Simulation summary

* Os3Re [P6_3/mmc]: DFT-r2SCAN magnitude of the Os quadrupole coupling constant 174 MHz, highest ν_NQR(Os) 88.7 MHz
* LiIr [P-6m2]: DFT-r2SCAN magnitude of the Ir quadrupole coupling constant 463 MHz, highest ν_NQR(Ir) 231 MHz
* AuEuIn [Pnma]: DFT-r2SCAN magnitude of the Au quadrupole coupling constant 300 MHz, highest ν_NQR(Au) 151 MHz
* AuCa2Pd3Sb4 [P-4m2]: DFT-r2SCAN magnitude of the Au quadrupole coupling constant 49.3 MHz, highest ν_NQR(Au) 24.6 MHz
* Ge3HfPt3Sc2 [Amm2]: DFT-r2SCAN magnitude of the Hf quadrupole coupling constant 267 MHz, highest ν_NQR(Hf) 54.9 MHz
* Al3IrMg3Si2 [P-62m]: DFT-r2SCAN magnitude of the Ir quadrupole coupling constant 153 MHz, highest ν_NQR(Ir) 76.6 MHz
* CaGe2IrPt [I-4m2]: DFT-r2SCAN magnitude of the Ir quadrupole coupling constant 174 MHz, highest ν_NQR(Ir) 86.8 MHz, EFG tensor eigenvalue Vzz for Pt -1.75 ×10²¹ V/m², (Vxx − Vyy)/Vzz at the Pt site 0.00
* AlLi4O6Os [C2]: DFT-r2SCAN magnitude of the Os quadrupole coupling constant 126 MHz, highest ν_NQR(Os) 64.1 MHz
* IrNbTi3 [P-1]: DFT-r2SCAN magnitude of the Ir quadrupole coupling constant 248 MHz, highest ν_NQR(Ir) 126 MHz
* Rb3Au3As2 [R-3m]: r2SCAN+rVV10 magnitude of the As quadrupole coupling constant 2.12 MHz, highest ν_NQR(As) 1.06 MHz
* Au6Ba2GaSi2 [R-3m]: DFT-r2SCAN magnitude of the Au quadrupole coupling constant 496 MHz, highest ν_NQR(Au) 250 MHz
* CuGa2IrLa [P4/nmm]: DFT-r2SCAN magnitude of the Ir quadrupole coupling constant 434 MHz, highest ν_NQR(Ir) 217 MHz